Calculated properties

With DFT-r2SCAN, we obtain for the (110) monoclinic PbO2 surface (C2/m) (8.8 Å film) a surface energy per unit area of 1.13 J m-2.
With DFT-HSE06, we obtain for the (10-10) hexagonal Ti2Co3Ge surface (P6_3/mmc) (4.2 Å film) (remark: doubtful: it includes the strain energy of another functional's geometry) a surface energy per unit area of 2.68 J m-2.
With DFT-HSE06, we obtain for the (110) tetragonal Ti2TaFe surface (P4/mmm) (8.4 Å film) (remark: doubtful: it includes the strain energy of another functional's geometry) a surface energy per unit area of 2.53 J m-2.
With DFT-HSE06, we obtain for the (001) surface of MnP-type NiSi (Pnma) (5.5 Å film) (remark: doubtful: it includes the strain energy of another functional's geometry) a surface energy per unit area of 1.98 J m-2.
Calculations on the (001) surface of FeCo4Ni4 (I4/mmm) (6.9 Å film) with DFT-r2SCAN yield a surface energy per unit area of 2.55 J m-2.
Calculations on the (10-11) trigonal BaAl2Ti2O8 surface (P-3) (12.3 Å film) with rigid-ion Morse (force field) yield a surface energy per unit area of 1.05 J m-2.
With DFT (LDA), we obtain for the (100) tetragonal YPd2Zn4 surface (P4_2/mnm) (11.0 Å film) (remark: doubtful: it includes the strain energy of another functional's geometry) a surface energy per unit area of 1.79 J m-2.
With r2SCAN+SOC, we obtain for the (11-20) surface of Cs3K2AuAs2 (R-3m) (6.0 Å film) (remark: doubtful: it includes the strain energy of another functional's geometry) a surface energy per unit area of 0.23 J m-2.
Calculations on the (100) tetragonal Rb4KI5 surface (I4/mmm) (10.2 Å film) with DFT-r2SCAN yield a surface energy per unit area of 0.19 J m-2.
With optB88-vdW, we obtain for the (010) orthorhombic Sc3As2Se surface (Immm) (10.8 Å film) (remark: doubtful: it includes the strain energy of another functional's geometry) a surface energy per unit area of 0.78 J m-2.
Calculations on the (110) tetragonal Ni4AgAl5 surface (P4/mmm) (8.1 Å film) with DFT-HSE06 (remark: doubtful: it includes the strain energy of another functional's geometry) yield a surface energy per unit area of 1.56 J m-2.
Calculations on the (100) tetragonal Na2LiPSe4 surface (I-4) (3.6 Å film) with DFT-r2SCAN yield a surface energy per unit area of 0.29 J m-2.